At the CCSD(T)//ωB97X-D3(BJ) level, gaseous SnMeF2 (name: difluoro(methyl)tin) (remark: not checked against measurements) shows an IE_v of 9.32 eV, an adiabatic ionization energy (AIE) of 8.34 eV, an EA (vertical) of 2.40 eV, an adiabatic electron affinity (EA_a) of 2.90 eV and a first VDE of the corresponding monoanion of 3.24 eV.
At the PBE0-D3(BJ)//ωB97X-D3(BJ) level, gaseous SiMe3Et (name: ethyltrimethylsilane) (remark: not checked against measurements) shows an IE_v of 9.67 eV and an adiabatic ionization energy (AIE) of 8.63 eV.
At the ωB97M-V//ωB97X-D3(BJ) level, gaseous YI (name: yttrium monoiodide) (remark: not checked against measurements) shows an IE_v of 6.46 eV, an adiabatic ionization energy (AIE) of 6.47 eV and an adiabatic electron affinity (EA_a) of 0.77 eV.
According to PBE0-D3(BJ)//ωB97X-D3(BJ), gaseous GeCl4(NHMe2) (name: tetrachloro(dimethylamine)germanium) (remark: not checked against measurements) has an IE_v of 10.15 eV, an adiabatic IE to a weakly bound cationic complex of fragments of 7.97 eV, an EA (vertical) of 0.71 eV, an adiabatic electron affinity (EA_a) of 1.97 eV and a first VDE of the corresponding monoanion of 3.06 eV.
At the PBE0-D3(BJ)//ωB97X-D3(BJ) level, gaseous Al(MeCp) (name: (methylcyclopentadienyl)aluminium) (remark: not checked against measurements) shows an IE_v of 7.70 eV and an adiabatic ionization energy (AIE) of 7.33 eV.
At the B2GP-PLYP-D3(BJ)//ωB97X-D3(BJ) level, gaseous Ga(GeH3)Cl2 (name: dichloro(germyl)gallium) (remark: not checked against measurements) shows an IE_v of 10.39 eV, an adiabatic ionization energy (AIE) of 9.58 eV, an EA (vertical) of 0.30 eV, an adiabatic electron affinity (EA_a) of 1.48 eV and a first VDE of the corresponding monoanion of 2.55 eV.
According to r2SCAN-D4//ωB97X-D3(BJ), gaseous InCl3(CO) (name: carbonyltrichloroindium) (remark: not checked against measurements) has an IE_v of 10.69 eV, an adiabatic ionization energy (AIE) of 10.36 eV and an EA (vertical) of 0.84 eV.
At the r2SCAN-D4//ωB97X-D3(BJ) level, gaseous W(NH2)3 (name: triamidotungsten) (remark: not checked against measurements) shows an IE_v of 7.28 eV, an EA (vertical) of 0.27 eV, an adiabatic electron affinity (EA_a) of 0.31 eV and a first VDE of the corresponding monoanion of 0.29 eV.
According to ωB97M-V//ωB97X-D3(BJ), gaseous SnMe2 (name: dimethyltin) (remark: not checked against measurements) has an IE_v of 7.98 eV, an adiabatic ionization energy (AIE) of 7.66 eV, an EA (vertical) of 0.63 eV, an adiabatic electron affinity (EA_a) of 0.71 eV and a first VDE of the corresponding monoanion of 0.73 eV.
At the B2GP-PLYP-D3(BJ)//ωB97X-D3(BJ) level, gaseous SiMe2F2 (name: difluorodimethylsilane) (remark: not checked against measurements) shows an IE_v of 11.39 eV and an adiabatic ionization energy (AIE) of 10.52 eV.
According to CCSD(T)//ωB97X-D3(BJ), gaseous GeN (name: germanium mononitride) (remark: not checked against measurements) has an IE_v of 9.82 eV, an adiabatic ionization energy (AIE) of 9.46 eV, an EA (vertical) of 3.00 eV, an adiabatic electron affinity (EA_a) of 3.01 eV and a first VDE of the corresponding monoanion of 3.12 eV.
According to r2SCAN-D4//ωB97X-D3(BJ), gaseous Rh(Me-amd)2 (name: bis(N,N'-dimethylacetamidinato)rhodium) (remark: not checked against measurements) has an IE_v of 6.12 eV, an EA (vertical) of 0.26 eV, an adiabatic electron affinity (EA_a) of 0.46 eV and a first VDE of the corresponding monoanion of 0.68 eV.
At the PBE0-D3(BJ)//ωB97X-D3(BJ) level, gaseous Ga(tBu)3 (name: tris(tert-butyl)gallium) shows an IE_v of 7.75 eV.
According to r2SCAN-D4//ωB97X-D3(BJ), gaseous AlCl(NEtMe) (name: chloro(ethylmethylamido)aluminium) (remark: not checked against measurements) has an IE_v of 7.91 eV, an adiabatic ionisation potential (AIP) for forming the rearranged cation of 6.67 eV, an EA (vertical) of 0.94 eV, an adiabatic electron affinity (EA_a) of 1.54 eV and a first VDE of the corresponding monoanion of 1.99 eV.
According to B2GP-PLYP-D3(BJ)//ωB97X-D3(BJ), gaseous SiMe2(iBu) (name: isobutyldimethylsilicon) (remark: not checked against measurements) has an IE_v of 7.02 eV, an adiabatic ionization energy (AIE) of 5.92 eV, an EA (vertical) of 0.25 eV and a first VDE of the corresponding monoanion of 1.40 eV.
According to PBE0-D3(BJ)//ωB97X-D3(BJ), gaseous Ir(CO)4 (name: tetracarbonyliridium) (remark: not checked against measurements) has an IE_v of 7.41 eV, an adiabatic ionization energy (AIE) of 6.99 eV, an EA (vertical) of 2.02 eV, an adiabatic electron affinity (EA_a) of 2.91 eV and a first VDE of the corresponding monoanion of 3.76 eV.
At the PBE0-D3(BJ)//ωB97X-D3(BJ) level, gaseous PdF2 (name: palladium difluoride) (remark: not checked against measurements; a ground state's spin is unsure) shows an IE_v of 11.59 eV, an adiabatic ionization energy (AIE) of 11.40 eV, an EA (vertical) of 3.06 eV and an adiabatic electron affinity (EA_a) of 3.30 eV.
According to ωB97M-V//ωB97X-D3(BJ), gaseous SbCl4 (name: antimony tetrachloride) (remark: not checked against measurements) has an IE_v of 9.41 eV, an adiabatic ionization energy (AIE) of 8.18 eV, an EA (vertical) of 3.54 eV, an adiabatic electron affinity (EA_a) of 4.48 eV and a first VDE of the corresponding monoanion of 5.03 eV.
According to CCSD(T)//ωB97X-D3(BJ), gaseous Ir(CO)2(NO) (name: dicarbonyl(nitrosyl)iridium) (remark: not checked against measurements) has an IE_v of 9.10 eV, an adiabatic ionization energy (AIE) of 8.69 eV, an EA (vertical) of 1.82 eV, an adiabatic electron affinity (EA_a) of 2.10 eV and a first VDE of the corresponding monoanion of 2.23 eV.
At the PBE0-D3(BJ)//ωB97X-D3(BJ) level, gaseous SF4Br (name: bromotetrafluorosulfur) (remark: not checked against measurements; a species has a lower, rearranged form; the neutral has a lower form) shows an IE_v of 11.07 eV, an adiabatic IE to a weakly bound cationic complex of fragments of 8.83 eV, an EA (vertical) of 2.40 eV and an adiabatic electron affinity (EA_a) of 4.69 eV.
At the ωB97M-V//ωB97X-D3(BJ) level, gaseous AlMe(OiPr) (name: isopropoxo(methyl)aluminium) (remark: not checked against measurements) shows an IE_v of 7.09 eV, an adiabatic ionization energy (AIE) of 6.13 eV, an EA (vertical) of 0.86 eV, an adiabatic electron affinity (EA_a) of 1.20 eV and a first VDE of the corresponding monoanion of 1.44 eV.
According to PBE0-D3(BJ)//ωB97X-D3(BJ), gaseous TeH(SiH3) (name: hydrido(silyl)tellurium) (remark: not checked against measurements) has an IE_v of 8.66 eV, an adiabatic ionization energy (AIE) of 8.48 eV, an adiabatic electron affinity (EA_a) of 0.18 eV and a first VDE of the corresponding monoanion of 1.41 eV.
At the CCSD(T)//ωB97X-D3(BJ) level, gaseous SnF3(NH2) (name: amidotrifluorotin) (remark: not checked against measurements) shows an IE_v of 11.60 eV, an adiabatic ionization energy (AIE) of 10.53 eV, an EA (vertical) of 0.66 eV, an adiabatic electron affinity (EA_a) of 1.64 eV and a first VDE of the corresponding monoanion of 3.30 eV.
According to PBE0-D3(BJ)//ωB97X-D3(BJ), gaseous ZrCp(OH)2 (name: (cyclopentadienyl)dihydroxozirconium) (remark: not checked against measurements) has an IE_v of 6.00 eV and an adiabatic ionization energy (AIE) of 5.92 eV.
At the PBE0-D3(BJ)//ωB97X-D3(BJ) level, gaseous Mo(NtBu)2Br (name: bromobis(tert-butylimido)molybdenum) (remark: not checked against measurements) shows an IE_v of 7.65 eV, an adiabatic ionization energy (AIE) of 7.16 eV, an EA (vertical) of 1.32 eV, an adiabatic electron affinity (EA_a) of 1.53 eV and a first VDE of the corresponding monoanion of 1.55 eV.
At the B2GP-PLYP-D3(BJ)//ωB97X-D3(BJ) level, gaseous Sn(OMe) (name: methoxotin) (remark: not checked against measurements) shows an IE_v of 6.67 eV, an adiabatic ionization energy (AIE) of 6.34 eV, an EA (vertical) of 0.72 eV, an adiabatic electron affinity (EA_a) of 0.87 eV and a first VDE of the corresponding monoanion of 0.96 eV.
At the ωB97M-V//ωB97X-D3(BJ) level, gaseous Ru(dmbd)(CO)3 (name: tricarbonyl(2,3-dimethylbutadiene)ruthenium) (remark: not checked against measurements) shows an IE_v of 8.07 eV, an adiabatic ionization energy (AIE) of 7.32 eV, an adiabatic electron affinity EA_ad (anion undergoes rearrangement) of 0.14 eV and an E(neutral) − E(anion) at the rearranged anion geometry of 2.02 eV.
According to CCSD(T)//ωB97X-D3(BJ), gaseous W(O)H (name: hydridooxotungsten) (remark: not checked against measurements) has an IE_v of 8.24 eV, an adiabatic ionization energy (AIE) of 7.81 eV, an EA (vertical) of 1.47 eV, an adiabatic electron affinity (EA_a) of 1.52 eV and a first VDE of the corresponding monoanion of 1.51 eV.
At the B2GP-PLYP-D3(BJ)//ωB97X-D3(BJ) level, gaseous Co(OH)2 (name: dihydroxocobalt) (remark: not checked against measurements) shows an IE_v of 9.76 eV and an adiabatic ionization energy (AIE) of 9.43 eV.
At the ωB97M-V//ωB97X-D3(BJ) level, gaseous SiCl2(NH2) (name: amidodichlorosilicon) (remark: not checked against measurements) shows an IE_v of 8.15 eV, an adiabatic ionization energy (AIE) of 6.88 eV, an EA (vertical) of 1.21 eV, an adiabatic electron affinity (EA_a) of 2.34 eV and a first VDE of the corresponding monoanion of 3.32 eV.
According to CCSD(T)//ωB97X-D3(BJ), gaseous NiCl (name: nickel monochloride) (remark: not checked against measurements; not a one-electron transition, so may not be a spectrum's first strong band) has an IE_v of 9.24 eV and an EA (vertical) of 1.41 eV.
At the B2GP-PLYP-D3(BJ)//ωB97X-D3(BJ) level, gaseous Al(OMe)2 (name: dimethoxoaluminium) (remark: not checked against measurements) shows an IE_v of 8.03 eV, an adiabatic ionization energy (AIE) of 6.75 eV, an EA (vertical) of 0.97 eV, an adiabatic electron affinity (EA_a) of 1.37 eV and a first VDE of the corresponding monoanion of 1.75 eV.